## tetragonal MgIn$_2$Ga$_9$ [P4/mmm], neutral Ga vacancy (site 1 of 4), 24-atom host supercell
HSE06 results
density of states within about 0.4 eV of the Fermi level: 0.346 states/eV per atom

## Ir4Al [I4/m], (110) surface, 8.5 Å film
optPBE-vdW results
work function: 5.39 eV

## Ca2Pd6Sb [C2/m], (100) surface, 9.5 Å film
HSE06 results
work function: 3.77 eV

## monoclinic Rb$_2$Te$_5$(001) surface [C2/m], 10.2 Å thick layer
HSE12 results
calculated band gap: 1.46 eV

## hexagonal CaY$_3$(11$\bar{2}$0) surface [P$\bar{6}$m2], 5.4 Å thick layer
PBEsol results
work function: 2.92 eV

## tetragonal In$_7$GaAs$_8$ [I$\bar{4}$m2], substitutional P on the As site (next to 4 In), 1 out of 16
r2SCAN results
substitution energy: 0.02 eV

## monoclinic Sn$_5$Ge$_5$Si$_6$ [Cm]
PBEsol+D3 results
remark: doubtful: it includes the strain energy of another functional's geometry
formation energy: 0.13 eV per atom

## orthorhombic Pd$_{13}$Cu$_3$ [Amm2], substitutional Ni on the Pd site (site 3 of 7), 1 out of 26
r2SCAN results
lattice constant a: 7.712 Å
lattice constant b: 7.642 Å
lattice constant c: 7.732 Å
mean distance from the doped site to its 12 nearest neighbours: 2.679 Å
change in volume per atom: -0.760 %

## monoclinic LuH$_2$O$_2$Cl [P2$_1$/m], neutral O vacancy (site 1 of 2), 24-atom host supercell
r2SCAN results
calculated widest gap near the Fermi level: 5.069 eV
calculated gap between filled and empty levels: 5.069 eV

## tetragonal Cd$_2$SPo [I$\bar{4}$2d]
r2SCAN-L results
formation energy: -0.53 eV per atom

## cubic Nb$_3$Te [Pm$\bar{3}$n]
r2SCAN+D3(BJ)-ATM results
density of states within about 0.4 eV of the Fermi level: 0.474 states/eV per atom

## W2TiMoTe8 [P3m1], Nb substituting for W (site 1 of 2), 1 in 6
r2SCAN results
density of states within about 0.4 eV of the Fermi level: 0.323 states/eV per atom

## monoclinic BaCuBSe$_3$(100) surface [C2/m], 10.3 Å thick layer
HSE12s+SOC results
remark: doubtful: the cells may differ in a second way, such as a distortion that only some of them made, so their differences needn't come from the stated change
calculated smallest direct gap: 1.805 eV

## hexagonal Ba$_3$RhC$_3$N$_3$(0001) surface [P6$_3$/m], 11.5 Å thick layer
optPBE-vdW results
remark: doubtful: it includes the strain energy of another functional's geometry
surface energy: 0.63 J/m²

## monoclinic RbIBr$_2$ [C2/m]
HSE06 results
calculated band gap: 2.94 eV

## tetragonal Au$_9$Ag$_2$Sn [P4/mmm], neutral Sn-on-Ag antisite, 24-atom host supercell
HSE06 results
density of states within about 0.4 eV of the Fermi level: 0.274 states/eV per atom